At the r2SCAN+rVV10 level, Rb2CdUSe4 (P2/m) shows an electron density of states mass of 5.0 m_e, an effective density of conduction states at 300 K of 2.8e+20 per cm³, a distance to the next conduction band of its spin of 0.14 eV, a hole mass of 1.8 m_e, a hole density of states mass of 4.7 m_e and an effective density of valence states at 300 K of 2.6e+20 per cm³.
At the r2SCAN meta-GGA level, sodium magnesium iridium hydride (NaMgIrH4) (P2_1/m, #11) shows an electron density of states mass of 0.95 m_e, an effective density of conduction states at 300 K of 2.3e+19 per cm³, a distance to the next conduction band of 0.18 eV, a hole mass of 0.53 m_e, a hole density of states mass of 0.85 m_e and an effective density of valence states at 300 K of 2e+19 per cm³.
At the r2SCAN meta-GGA level, yttrium gold sulfide (YAuS2) (Pnma, #62) shows an electron density of states mass of 2.4 m_e, an effective density of conduction states at 300 K of 9.2e+19 per cm³, a distance to the next conduction band of 0.00 eV, a hole mass of 0.87 m_e, a hole density of states mass of 2.3 m_e and an effective density of valence states at 300 K of 8.9e+19 per cm³.
At the r2SCAN+rVV10 level, cesium cadmium sulfide (Cs6CdS4) (P6_3mc, #186) shows an electron density of states mass of 0.44 m_e, an effective density of conduction states at 300 K of 7.4e+18 per cm³, a distance to the next conduction band of 0.76 eV, a hole mass of 3.8 m_e, a hole density of states mass of 2.8 m_e and an effective density of valence states at 300 K of 1.2e+20 per cm³.
At the r2SCAN meta-GGA level, calcium niobium oxynitride (Pmc2_1, #26) shows an electron density of states mass of 2.5 m_e, an effective density of conduction states at 300 K of 1e+20 per cm³, a distance to the next conduction band of 0.09 eV, a hole mass of 1.1 m_e, a hole density of states mass of 2.7 m_e and an effective density of valence states at 300 K of 1.1e+20 per cm³.
At the r2SCAN+U level, La2CoGeO6 (R-3) shows an electron density of states mass of 12 m_e, an effective density of conduction states at 300 K of 1.1e+21 per cm³, a distance to the next conduction band of its spin of 0.75 eV, a hole mass of 3.3 m_e, a hole density of states mass of 5.2 m_e and an effective density of valence states at 300 K of 3e+20 per cm³.
According to r2SCAN+rVV10, fcc argon has an electron density of states mass of 0.55 m_e, an effective density of conduction states at 300 K of 1e+19 per cm³, a hole mass of 5.0 m_e, a hole density of states mass of 15 m_e, an effective density of valence states at 300 K of 1.5e+21 per cm³ and a distance to the next valence band of 0.00 eV.
At the r2SCAN meta-GGA level, lithium yttrium zirconium selenide (Li3Y3ZrSe8) (R-3m, #166) shows an electron density of states mass of 0.71 m_e, an effective density of conduction states at 300 K of 1.5e+19 per cm³, a distance to the next conduction band of 0.07 eV, a hole mass of 0.85 m_e, a hole density of states mass of 2.5 m_e and an effective density of valence states at 300 K of 9.9e+19 per cm³.
According to r2SCAN meta-GGA, silver magnesium neptunium sulfide (Ag2MgNpS4) (P2/m, #10) has an electron density of states mass of 6.4 m_e, an effective density of conduction states at 300 K of 4.1e+20 per cm³, a distance to the next conduction band of its spin of 0.04 eV, a hole mass of 0.96 m_e, a hole density of states mass of 1.2 m_e and an effective density of valence states at 300 K of 3.2e+19 per cm³.
According to r2SCAN meta-GGA, Ba(O2)3 (C2/c) has an electron density of states mass of 11 m_e, an effective density of conduction states at 300 K of 9.4e+20 per cm³, a distance to the next conduction band of its spin of 0.43 eV, a hole mass of 5.1 m_e, a hole density of states mass of 5.7 m_e and an effective density of valence states at 300 K of 3.5e+20 per cm³.
According to r2SCAN meta-GGA, TlInS2-III (P63/mmc) has an electron density of states mass of 0.51 m_e, an effective density of conduction states at 300 K of 9.1e+18 per cm³, a distance to the next conduction band of 1.00 eV, a hole mass of 0.42 m_e, a hole density of states mass of 1.1 m_e and an effective density of valence states at 300 K of 3e+19 per cm³.
According to r2SCAN meta-GGA, rubidium thallium beryllium fluoride (Rb3TlBe2F8) (P-3m1, #164) has an electron density of states mass of 4.6 m_e, an effective density of conduction states at 300 K of 2.5e+20 per cm³, a distance to the next conduction band of 0.49 eV, a hole mass of 16 m_e, a hole density of states mass of 15 m_e and an effective density of valence states at 300 K of 1.4e+21 per cm³.
At the r2SCAN meta-GGA level, HgZn(AsO4)(OH) (Pnma, #62) shows an electron density of states mass of 0.40 m_e, an effective density of conduction states at 300 K of 6.3e+18 per cm³, a distance to the next conduction band of 1.96 eV, a hole mass of 3.2 m_e, a hole density of states mass of 3.0 m_e and an effective density of valence states at 300 K of 1.3e+20 per cm³.
At the r2SCAN+rVV10 level, Ge(NH3)2F4 (P2_1/c, #14) shows an electron density of states mass of 0.55 m_e, an effective density of conduction states at 300 K of 1e+19 per cm³, a distance to the next conduction band of 1.63 eV, a hole mass of 6.0 m_e, a hole density of states mass of 7.5 m_e and an effective density of valence states at 300 K of 5.2e+20 per cm³.
At the r2SCAN+U level, potassium manganese fluoride (KMnF6) (P-1, #2) shows an electron density of states mass of 4.7 m_e, an effective density of conduction states at 300 K of 2.6e+20 per cm³, a distance to the next conduction band of its spin of 3.47 eV, a distance to the conduction bottom of the other spin of 2.47 eV, a hole mass of 7.2 m_e and a hole density of states mass of 8.4 m_e.
At the r2SCAN meta-GGA level, indium hafnium iridium oxide (InHfIrO6) (P4_2nm, #102) shows an electron density of states mass of 12 m_e, an effective density of conduction states at 300 K of 1.1e+21 per cm³, a distance to the next conduction band of its spin of 0.00 eV, a hole mass of 3.9 m_e, a hole density of states mass of 9.2 m_e and an effective density of valence states at 300 K of 7e+20 per cm³.